monoclinic HfO2, Sn_Hf–H_i center, M_tot = 0 μ_B at q = +1, M_tot = 1 μ_B at q = 0 | r2SCAN (remark: one charge is never the lowest (negative U); the host also self-traps holes; such values missed their lab check) | emission width at 0 K (hole capture at charge 0) 0.60 eV
m-ZrO2, vanadium substitutional on Zr, M_tot = 1 μ_B at q = +2, M_tot = 0 μ_B at q = +1 | HISS (remark: the same atoms are lower as another defect; such values missed their lab check) | emission width at 0 K (electron capture at charge +2) 0.60 eV
HfZrO4 in Pc, C on O's site, on the O site with 2 Hf + 2 Zr neighbours at a mean 2.19 Å, net spin 0 μB at charge +2 and 1 μB at charge +1, in a metastable form at charge +2 | HISS (remark: one charge is never the lowest (negative U); such values missed their lab check) | emission width at 0 K (electron capture at charge +2) 0.57 eV
Si, Sb_Si–Si_i center, total spin moment of 0 μB in the +1 charge state and 1 μB in the 0 charge state, with a metastable structure in the +1 charge state | r2SCAN (remark: it has rearranged away from the named sites; one charge would lose its carrier to a band; such values missed their lab check) | emission width at 0 K (electron capture at charge +1) 0.05 eV